Calculated properties

compound; case; functional; remark; Zn 2p3/2 binding energy (referenced to the vacuum level of the adsorbate-free surface, calibrated to one measured line) [eV]
hydroxylated (0001) surface of wurtzite ZnO with 5.6 bridging OH groups per nm²; "surface Zn atom (bonded to 3 O, and to I of the adsorbate; 1.4 Å below the adsorbate-free surface's top heavy atom) beside the adsorbed product of the step O-H* + SnI4 → O-SnI3* + HI, adsorbate coverage of 0.92 per nm²"; r2SCAN ΔSCF on r2SCAN+rVV10 geometries; "its lab check passed, but had no case like this; the slab has an unscreened polarization field; the slab's own field lowers the top's lines by roughly 0.2 eV against the substrate's; its calibration, in a metal, may not carry over; the product may have lower forms"; 1024.36